At the r2SCAN+rVV10 level, triclinic C₁₂H₁₆NiO₂S₈ [P1̄] shows a bulk modulus of 12 GPa.
At the r2SCAN level, orthorhombic La₂YRhAl₃Si₂ [Amm2] shows a bulk modulus of 85 GPa.
According to r2SCAN, sodalite-type Li₄Be₃(PO₄)₃Cl has a bulk modulus of 73 GPa.
At the r2SCAN level, tetragonal MgRhGa [I4mm] shows a bulk modulus of 101 GPa.
At the r2SCAN+U level, cubic LaMn₃Ti₄O₁₂ [Im3̄] shows a bulk modulus of 208 GPa.
At the r2SCAN level, orthorhombic Sc₆SiTe₂ [Pnma] shows a bulk modulus of 75 GPa.
According to r2SCAN, hexagonal MgPd₂Al₃ [P6/mmm] has a bulk modulus of 116 GPa.
According to r2SCAN, cubic RhIr₇ [Fm3̄m] has a bulk modulus of 367 GPa.
At the r2SCAN level, YBi2O4I [P4/mmm] shows a bulk modulus of 73 GPa.
At the r2SCAN level, tetragonal CaZnSi₂N₄ [I4̄] shows a bulk modulus of 168 GPa.
According to r2SCAN, tetragonal YPt₆Sn [P4/mmm] has a bulk modulus of 202 GPa.
According to r2SCAN, Cr2FeAl [Immm] has a bulk modulus of 123 GPa.
At the r2SCAN+rVV10 level, SbCl3F2 [I-4] shows a bulk modulus of 11 GPa.
According to r2SCAN+rVV10, rhombohedral LaIn₃Te₄ [R3̄m] has a bulk modulus of 36 GPa.
At the r2SCAN+U level, triclinic PbV₂(P₂O₇)₂ [P1̄] shows a bulk modulus of 79 GPa.
According to r2SCAN, Co3Ni5 [Pmm2] has a bulk modulus of 223 GPa.